DFT results

MgCd2ZnSe4 [I-4] was studied in r²SCAN, where its crystal density equals 4.94 g/cm^3, its formation energy ΔE_cp relative to the most competing phases equals 7 meV per atom and its cohesive energy equals 2.89 eV/atom.
Within r2SCAN+rVV10, tetragonal Ga2SnTe [I-42d] is found to have a crystal density of 5.43 g/cm^3, a formation energy ΔE_cp relative to the most competing phases of 41 meV per atom and a cohesive energy of 3.18 eV/atom.
tetragonal Zn5SeS4 [I-4] was studied in r2SCAN+rVV10, where its crystal density equals 4.45 g/cm^3, its formation energy ΔE_cp relative to the most competing phases equals 4 meV per atom and its cohesive energy equals 3.28 eV/atom.
Er2PdGa3 [Cm] was studied in r²SCAN, where its crystal density equals 9.31 g/cm^3, its formation energy ΔE_cp relative to the most competing phases equals 25 meV per atom and its DOS at the Fermi level equals 0.39 per eV per atom.
Within r²SCAN, cubic Ca3Tm2Ge3O12 [Ia-3d] is found to have a crystal density of 5.59 g/cm^3 and a formation energy ΔE_cp relative to the most competing phases of -32 meV per atom.
Within HSEsol, orthorhombic TmGaO3 [Pnma] is found to have a crystal density of 9.16 g/cm^3 and a formation energy ΔE_cp relative to the most competing phases of 25 meV per atom.
monoclinic ScGaO3 [C2/m] was studied in r²SCAN, where its crystal density equals 4.59 g/cm^3, its formation energy ΔE_cp relative to the most competing phases equals 0 meV per atom and its cohesive energy equals 6.05 eV/atom.
Pt2Si3 [P63/mmc] was studied in r²SCAN, where its crystal density equals 9.91 g/cm^3, its formation energy ΔE_cp relative to the most competing phases equals 17 meV per atom, its cohesive energy equals 5.61 eV/atom and its DOS at the Fermi level equals 0.24 per eV per atom.
Within r2SCAN+rVV10, double perovskite NaLa2TaO6 is found to have a crystal density of 7.01 g/cm^3, a formation energy ΔE_cp relative to the most competing phases of -8 meV per atom and a cohesive energy of 6.89 eV/atom.
Within r²SCAN, rhombohedral ZrVC2 [R-3m] is found to have a crystal density of 6.34 g/cm^3, a formation energy ΔE_cp relative to the most competing phases of 147 meV per atom, a cohesive energy of 7.05 eV/atom and a DOS at the Fermi level of 0.43 per eV per atom.
Ta6Fe7 [R-3m] was studied in r2SCAN+rVV10, where its crystal density equals 13.35 g/cm^3, its formation energy ΔE_cp relative to the most competing phases equals -4 meV per atom, its cohesive energy equals 6.60 eV/atom and its DOS at the Fermi level equals 0.79 per eV per atom.
Within r²SCAN, orthorhombic CaPtIn [Pnma] is found to have a crystal density of 8.67 g/cm^3, a formation energy ΔE_cp relative to the most competing phases of -29 meV per atom, a cohesive energy of 4.33 eV/atom and a DOS at the Fermi level of 0.42 per eV per atom.
Within r2SCAN+rVV10, triclinic Na13Cd2 [P-1] is found to have a crystal density of 1.76 g/cm^3, a formation energy ΔE_cp relative to the most competing phases of 29 meV per atom, a cohesive energy of 1.15 eV/atom and a DOS at the Fermi level of 0.43 per eV per atom.
Within r2SCAN+rVV10, β-RuP4 [P-1] is found to have a crystal density of 4.82 g/cm^3, a formation energy ΔE_cp relative to the most competing phases of -47 meV per atom and a cohesive energy of 4.71 eV/atom. As measured, it has a density of 4.84 g/cm³ (h (triclinic), 298 K, X-ray density).
Within r2SCAN+rVV10, Tb(SH)S [P21/m] is found to have a crystal density of 4.90 g/cm^3 and a formation energy ΔE_cp relative to the most competing phases of 4 meV per atom.
monoclinic CoNbO4 [C2/m] was studied in r2SCAN+rVV10, where its crystal density equals 5.13 g/cm^3, its formation energy ΔE_cp relative to the most competing phases equals 54 meV per atom and its cohesive energy equals 6.09 eV/atom.
Within r2SCAN+rVV10, tetragonal PdAu3 [I4/mmm] is found to have a crystal density of 17.51 g/cm^3, a formation energy ΔE_cp relative to the most competing phases of -2 meV per atom, a cohesive energy of 4.06 eV/atom and a DOS at the Fermi level of 0.30 per eV per atom.
Within r²SCAN, tetragonal CuMg2InSe4 [I-4] is found to have a crystal density of 4.43 g/cm^3, a formation energy ΔE_cp relative to the most competing phases of 20 meV per atom and a cohesive energy of 3.47 eV/atom.
Within r²SCAN, cubic K5(CN2)3 [Im-3m] is found to have a crystal density of 2.08 g/cm^3, a formation energy ΔE_cp relative to the most competing phases of 67 meV per atom, a cohesive energy of 4.46 eV/atom and a DOS at the Fermi level of 0.82 per eV per atom.
orthorhombic Hf4CuN2 [Cmcm] was studied in r²SCAN, where its crystal density equals 13.06 g/cm^3, its formation energy ΔE_cp relative to the most competing phases equals -7 meV per atom, its cohesive energy equals 6.79 eV/atom and its DOS at the Fermi level equals 0.36 per eV per atom.
tetragonal Y2Pt2In [P4/mbm] was studied in r²SCAN, where its crystal density equals 10.31 g/cm^3, its cohesive energy equals 5.58 eV/atom and its DOS at the Fermi level equals 0.57 per eV per atom.
Within r2SCAN+rVV10, monoclinic Na4PbSi2Se6 [C2] is found to have a crystal density of 4.29 g/cm^3, a formation energy ΔE_cp relative to the most competing phases of -18 meV per atom and a cohesive energy of 3.58 eV/atom. Experimentally, Na4PbSi2Se6 (monoclinic) has a density of 4.19 g/cm³ (single crystal, calculated from X-ray cell).
Within r²SCAN, orthorhombic Ca3SnH2 [Cmcm] is found to have a crystal density of 3.04 g/cm^3, a formation energy ΔE_cp relative to the most competing phases of -29 meV per atom and a cohesive energy of 3.11 eV/atom.
Within r²SCAN, NbCoB2 [Pnma] is found to have a crystal density of 7.51 g/cm^3, a formation energy ΔE_cp relative to the most competing phases of 18 meV per atom, a cohesive energy of 6.49 eV/atom and a DOS at the Fermi level of 0.37 per eV per atom.